Computed values

low-cristobalite SiO₂(101) (single-silanol coverage: 4.9 nm⁻²), band of the bend of CH bonded to two C (mixed with the motion of the slab's own bonds; the 7th highest in wavenumber of 7 such; one mode per cell) at the reacting site after the step O-H* + SiPh(OMe)3 → O-SiPh(OMe)2* + MeOH, 1.6 nm² cell by r2SCAN+rVV10 (remark: such values missed their lab check in r2SCAN+rVV10; the product may have lower forms; less sure, as it couples to atoms that were held) -> harmonic wavenumber 719 cm-1